Q: What does DFT-r2SCAN give for Ba₃VO₆ in #36 (remark: the magnetic order is undecided)?
A: The net magnetic moment is 0.10 μB per atom.

Q: What does r2SCAN+rVV10 give for Bi₆IO₁₂ in #148 (remark: the magnetic order is undecided)?
A: The net magnetic moment is 0.05 μB per atom.

Q: What does r2SCAN+rVV10 give for Ag₂CdSnTe₄ in #82?
A: The net magnetic moment is 0.00 μB per atom.

Q: What does HSEsol give for tetragonal thallium monoselenide?
A: The net magnetic moment is 0.00 μB per atom.

Q: What does DFT-HSE06 give for Ra2La2O5 in Cmce?
A: The net magnetic moment is 0.00 μB per atom.

Task: estimate the DFT-r2SCAN result for lanthanum copper oxyselenide in #129.
Answer: net magnetic moment 0.00 μB per atom

Task: estimate the DFT-r2SCAN result for Tb₃Co₂Ge₇ in #65 (remark: 4f moments left out).
Answer: net magnetic moment 0.00 μB per atom

Q: What does r2SCAN+rVV10 give for K2ZnSe2 in Ibam?
A: The net magnetic moment is 0.00 μB per atom.

Q: What does r2SCAN+rVV10 give for SrYCuTe₃ in #63?
A: The net magnetic moment is 0.00 μB per atom.

Task: estimate the r2SCAN+rVV10 result for Y₂Ga in #62.
Answer: net magnetic moment 0.31 μB per atom

Task: estimate the DFT-r2SCAN result for Sr3Ta6Si4O26 in P-62m.
Answer: net magnetic moment 0.00 μB per atom

Task: estimate the r2SCAN+U result for Li₄Co₃Sn₃Nb₂O₁₆ in #8.
Answer: net magnetic moment 0.00 μB per atom

Task: estimate the r2SCAN+rVV10 result for CaGa in #63.
Answer: net magnetic moment 0.00 μB per atom

Q: What does DFT-r2SCAN give for GdCo2Ge2 in I4/mmm?
A: The net magnetic moment is 0.00 μB per atom.

Task: estimate the DFT-r2SCAN result for Ta₄C₃ in #12.
Answer: net magnetic moment 0.00 μB per atom

Task: estimate the DFT-r2SCAN result for Mo₃Pd₂N in #213.
Answer: net magnetic moment 0.00 μB per atom

Q: What does DFT-r2SCAN give for Fe₂Al₁₃ in #2?
A: The net magnetic moment is 0.00 μB per atom.

Q: What does r2SCAN+rVV10 give for L12 AgAu₃ in #221?
A: The net magnetic moment is 0.00 μB per atom.

Q: What does r2SCAN+rVV10 give for Ti₈Nb in #191?
A: The net magnetic moment is 0.00 μB per atom.

Task: estimate the DFT-r2SCAN result for hafnium tin carbide MAX phase.
Answer: net magnetic moment 0.00 μB per atom

Q: What does DFT-HSE06 give for Sr3WO6 in Cc?
A: The net magnetic moment is 0.00 μB per atom.

Q: What does r2SCAN+rVV10 give for In₂Sn₃S₇ in #11?
A: The net magnetic moment is 0.00 μB per atom.

Q: What does DFT-HSE06 give for Zn₂ZrO₄ in #95?
A: The net magnetic moment is 0.00 μB per atom.

Q: What does DFT-r2SCAN give for GdPd2Al3 in P6/mmm (remark: the magnetic order is undecided)?
A: The net magnetic moment is 0.00 μB per atom.

Task: estimate the DFT-r2SCAN result for SmPd2Ge in Pnma (remark: 4f moments left out).
Answer: net magnetic moment 0.00 μB per atom

Task: estimate the r2SCAN+rVV10 result for K₄MgF₆ in #167.
Answer: net magnetic moment 0.00 μB per atom

Q: What does DFT-r2SCAN give for La₅Hg₂ in #15?
A: The net magnetic moment is 0.00 μB per atom.

Task: estimate the r2SCANh result for Ga₃O₃(PO₄) in #160.
Answer: net magnetic moment 0.00 μB per atom

Task: estimate the DFT-HSE06 result for AgCdInS₃ in #8.
Answer: net magnetic moment 0.00 μB per atom

Task: estimate the DFT-r2SCAN result for RbLiMoO4 in Cc.
Answer: net magnetic moment 0.00 μB per atom

Q: What does r2SCAN+rVV10 give for magnesium sulfate in #63?
A: The net magnetic moment is 0.00 μB per atom.

Q: What does DFT-r2SCAN give for MgZr(BO₃)₂ in #148?
A: The net magnetic moment is 0.00 μB per atom.